[LDA] 3R-NbS2 in R3m (remark: doubtful: it includes the strain energy of another functional's geometry): E_f = -1.2 eV per atom; vs lab value: NbS2 (phase not stated): formation enthalpy = -356 kJ/mol (298.15 K)
[r2SCAN] TaNb3N4 in P-6m2, substitutional B on the N site (next to 6 Nb), 1 out of 16 (remark: doubtful): density of electronic states g(E) within roughly 0.4 eV on either side of the Fermi level = 0.217 states/eV per atom